Computed values

At the DFT (PBEsol) level, the point defect Vac_Pd^0 (next to 2 Pd) in Sr3Pd3Si (#2) (relative to the pure elements, supercell of 28 atoms) shows an energy of formation of 1.2 eV. At the MACE-MPA-0 (machine-learned potential) level, the point defect Vac_Zr^0 (14-fold site) in Zr6MnIn2 (#189) (relative to the pure elements, supercell of 27 atoms) shows an energy of formation of 2.7 eV. According to MACE-MPA-0 (machine-learned potential), the point defect Vac_Fe^0 (site 1 of 3) in Fe7B3 (#186) (Fe-rich limit, 40-atom supercell) has an energy of formation of 2.3 eV. According to BLYP, the point defect Si_i^0 in ZrTiCu2Si4 (#99) (relative to the pure elements, supercell of 32 atoms) (remark: doubtful: it includes the strain energy of another functional's geometry) has an energy of formation of 2.3 eV. At the MACE-MPA-0 (machine-learned potential) level, the point defect Ga_P^0 (site 3 of 3) in In3Ga2P5 (#5) (relative to the pure elements, supercell of 30 atoms) shows an energy of formation of 1.1 eV. At the r2SCAN meta-GGA level, the point defect Vac_Pd^0 in MgPd2Cu (#123) (relative to the pure elements, supercell of 32 atoms) shows an energy of formation of 1.5 eV. At the r2SCAN meta-GGA level, the point defect Va_O^0 (site 3 of 4) in MgV3O4F4 (#6) (relative to the pure elements, supercell of 24 atoms) shows an energy of formation of 4.5 eV. At the MS0 level, the point defect Vac_Si^0 (site 2 of 7) in Si7C4Ge3 (#1) (relative to the pure elements, supercell of 28 atoms) (remark: doubtful: it includes the strain energy of another functional's geometry) shows an energy of formation of 1.3 eV. At the r2SCAN meta-GGA level, the point defect Mo_Ag^0 in Mo5RuAgAl (#25) (relative to the pure elements, supercell of 32 atoms) shows an energy of formation of -1.2 eV. According to MACE-MPA-0 (machine-learned potential), a neutral P vacancy (9-fold site) in ScRu6P4 (P-6m2) (33-atom cell, from the pure elements) has an energy of formation of 4.2 eV. According to r2SCAN meta-GGA, the point defect Vac_Al^0 (site 3 of 3) in RuCo2Ni3Al6 (#107) (relative to the pure elements, supercell of 24 atoms) has an energy of formation of 3.4 eV. According to HSE06 hybrid DFT, the point defect Vac_Ga^0 in In2GaPSb2 (#119) (relative to the pure elements, supercell of 30 atoms) (remark: doubtful: it includes the strain energy of another functional's geometry) has an energy of formation of 3.1 eV. At the DFT (PBEsol) level, a neutral N interstitial in CrAu3 (I4/mmm) (32-atom cell, Au-rich) (remark: doubtful) shows an energy of formation of 2.0 eV. According to rev-vdW-DF2, the point defect Vac_Ta^0 (next to 1 S and 5 Se) in Hf3Ta2S2Se8 (#8) (relative to the pure elements, supercell of 30 atoms) (remark: doubtful: it includes the strain energy of another functional's geometry) has an energy of formation of 3.4 eV. According to MACE-MPA-0+D3(BJ) (machine-learned potential), the point defect Vac_Sn^0 in ScCuSnS3 (#36) (relative to the pure elements, supercell of 36 atoms) (remark: doubtful) has an energy of formation of 1.2 eV. At the DFT (PBEsol) level, the point defect Vac_Si^0 in SnGe2SiSe8 (#81) (relative to the pure elements, supercell of 48 atoms) shows an energy of formation of 3.2 eV. According to r2SCAN meta-GGA, a neutral Cu interstitial in Rb2PdN2O4Cl2 (Cmce) (44-atom cell, from the pure elements) has an energy of formation of 1.8 eV. At the HSE06 hybrid DFT level, the point defect Ag_i^0 in AgAuS2 (#12) (relative to the pure elements, supercell of 36 atoms) (remark: doubtful: it includes the strain energy of another functional's geometry) shows an energy of formation of 0.7 eV. At the r2SCAN meta-GGA level, the point defect In_Pd^0 in HfPdIn2 (#123) (relative to the pure elements, supercell of 32 atoms) shows an energy of formation of 2.2 eV. At the PET-MAD-S 1.6 (machine-learned potential) level, the point defect Vac_Ga^0 (site 2 of 5) in Ca2Ga7Ge (#115) (relative to the pure elements, supercell of 30 atoms) shows an energy of formation of 0.5 eV. At the DFT-LDA level, the point defect Zn_Cu^0 (14-fold site) in Cu3ZnAl2 (#74) (relative to the pure elements, supercell of 24 atoms) (remark: doubtful: it includes the strain energy of another functional's geometry) shows an energy of formation of 0.7 eV. According to r2SCAN meta-GGA, the point defect Vac_Pd^0 in BaSrPdAl (#160) (relative to the pure elements, supercell of 28 atoms) has an energy of formation of 2.2 eV. At the DFT (PBEsol) level, the point defect Vac_Hf^0 (6-fold site) in Hf10PtSb5 (#5) (relative to the pure elements, supercell of 32 atoms) shows an energy of formation of 1.7 eV. According to PET-OMAD-S (machine-learned potential), the point defect Vac_Nb^0 in Nb2In (#139) (Nb-rich limit, 27-atom supercell) has an energy of formation of 1.8 eV. According to PET-MAD-S 1.6 (machine-learned potential), the point defect Vac_Nb^0 (next to 8 Nb) in TiTa2Nb5 (#139) (relative to the pure elements, supercell of 32 atoms) has an energy of formation of 2.8 eV. According to HSE06+D3(BJ), the point defect Pt_S^0 (site 5 of 8) in PtTiNb2S8 (#156) (relative to the pure elements, supercell of 36 atoms) (remark: doubtful: it includes the strain energy of another functional's geometry) has an energy of formation of 2.6 eV. At the r2SCAN meta-GGA level, the point defect Sc_Cu^0 in Sc4ZrCu (#123) (relative to the pure elements, supercell of 24 atoms) shows an energy of formation of 1.8 eV. According to r²SCAN+rVV10, the point defect Vac_Te^0 (site 1 of 4) in Ge4STe3 (#8) (relative to the pure elements, supercell of 32 atoms) has an energy of formation of 2.0 eV. According to r2SCAN meta-GGA, the point defect Vac_La^0 (3-fold site) in La8As5P (#82) (relative to the pure elements, supercell of 28 atoms) has an energy of formation of 1.7 eV. According to DFT (PBEsol), the point defect Vac_S^0 (4-fold site) in CuSbS2 (#2) (relative to the pure elements, supercell of 32 atoms) has an energy of formation of 1.3 eV. At the r2SCAN meta-GGA level, the point defect Vac_Mg^0 in MgSc3Au2 (#26) (relative to the pure elements, supercell of 24 atoms) shows an energy of formation of 1.8 eV. According to rMS-RPBEl, the point defect Vac_Al^0 (next to 1 N) in Al5NP4 (#82) (relative to the pure elements, supercell of 30 atoms) (remark: doubtful: it includes the strain energy of another functional's geometry) has an energy of formation of 4.9 eV.